| formula | symmetry | observed | theory | result |
|---|---|---|---|---|
| CoNi₁₄In | Amm2 | - | r2SCAN | magnetization 0.72 T; DOS spin polarization at EF -70 % |
| Ti4Mn3Ir | Pmmm | - | r2SCAN | magnetization 0.16 T; DOS spin polarization at EF -75 % |
| Zr₃RuAl₃Si₂ | P-62m | - | r2SCAN | magnetization 0.022 T; DOS spin polarization at EF -2 % |
| Sc₁₂Ni₆Pd | Im-3 | - | r2SCAN | magnetization 0.12 T; DOS spin polarization at EF -29 % |
| Ce₆TiSi₂S₁₄ | P3 | - | r2SCAN | magnetization 0.18 T |
| Fe₃CoRh₁₂ | P4/mmm | - | r2SCAN | magnetization 0.44 T; DOS spin polarization at EF -5 % |
| La₁₁Co₄In₉ | P2/m | - | r2SCAN | magnetization 0.021 T; DOS spin polarization at EF 9 % |
| V₁₅MoFe₄ | P4/mmm | - | r2SCAN | magnetization 0.043 T; DOS spin polarization at EF 20 % |
| Ra₄UN₄ | C2/m | - | r2SCAN+rVV10 | magnetization 0.016 T; DOS spin polarization at EF 23 % |
| Mg3Cr2Al18 | Fd-3m | - | r2SCAN | magnetization 0.090 T; DOS spin polarization at EF 1 % |
| YCu3O2(SeO3)2Cl | Pmmn | - | r2SCAN+U | magnetization 0.17 T |
| Fe₄Al | I4/m | - | r2SCAN | magnetization 1.95 T; DOS spin polarization at EF -49 % |
| Mg₂CoRhSb₂ | Ibam | - | r2SCAN | magnetization 0.12 T; DOS spin polarization at EF 32 % |
| Ba₂SrSbO₆ | R-3 | - | r2SCAN | magnetization 0.071 T; DOS spin polarization at EF -100 % |
| NaCuZr₂F₁₁ | P-1 | - | r2SCAN+U | magnetization 0.056 T |
| Fe₅Co₂ | C2/m | - | r2SCAN | magnetization 2.48 T; DOS spin polarization at EF -32 % |
| NaTlNpCl₆ | P-31c | - | r2SCAN+rVV10 | magnetization 0.12 T |
| Ni₂CrSe₄ | Imma | - | r2SCAN | magnetization 0.21 T; DOS spin polarization at EF 56 % |
| Cs₂Cu₃NiF₁₀ | P-1 | - | r2SCAN+U | magnetization 0.047 T |
| LiPuZrS4 | Imma | - | r2SCAN | magnetization 0.35 T; DOS spin polarization at EF 90 % |
| La5Pb4 | Pnma | - | r2SCAN | magnetization 0.028 T; DOS spin polarization at EF -43 % |
| CoNiAl₂ | P4/mmm | - | r2SCAN | magnetization 0.18 T; DOS spin polarization at EF 23 % |
| K₄NiBr₆ | R-3c | - | r2SCAN+U+rVV10 | magnetization 0.069 T |
| Ni₂ZrTe₃ | P2₁/m | - | r2SCAN+rVV10 | magnetization 0.063 T; DOS spin polarization at EF -44 % |
| Li₃Mg₂NpO₆ | C2/m | - | r2SCAN | magnetization 0.19 T |
| CoNi | Pmma | Co0.5Ni0.5 (alloy, fcc, Fm-3m): saturation moment per atom = 1.173 μB (298 K) | r2SCAN | magnetization 1.45 T; DOS spin polarization at EF -52 % |
| Na₂SrPuF₈ | I-4m2 | - | r2SCAN | magnetization 0.27 T |
| FeTiO₄ | I-4m2 | - | r2SCAN+U | magnetization 0.69 T; DOS spin polarization at EF 100 % |
| Ce₅Sb₃ | P6₃/mcm | - | r2SCAN+rVV10 | magnetization 0.20 T; DOS spin polarization at EF 37 % |
| Tl₂CdMoF₆ | Fm-3m | - | r2SCAN+U | magnetization 0.21 T; DOS spin polarization at EF -7 % |
| Ba₂Sr₆RhAu | Fm-3m | - | r2SCAN | magnetization 0.018 T; DOS spin polarization at EF -30 % |
| Fe2Pt | Immm | - | r2SCAN | magnetization 1.88 T; DOS spin polarization at EF -54 % |